First-principles data

optB88-vdW//r²SCAN+rVV10 predicts that the reaction Hf(NMe2)4 → Hf(NMe2)3* + NMe2* (Hf(NMe2)4 = tetrakis(dimethylamido)hafnium) at a full inhibitor layer of hexamethyldisilazane (bound by SiMe3(NHSiMe3) → Si2C6H18N* + ½ H2; 2.0 per nm²) on bare W(110) (1.48 nm² cell) (remark: not checked against measurements; from a constrained structure, not a true saddle; the inhibitors move aside, over an unknown barrier) has an apparent activation energy relative to the separated reactants of 2.58 eV, a barrier height measured from the adsorbed state of 3.37 eV and a ΔETS = ETS(with inhibitor) − ETS(without inhibitor), best site on each surface of 5.55 eV.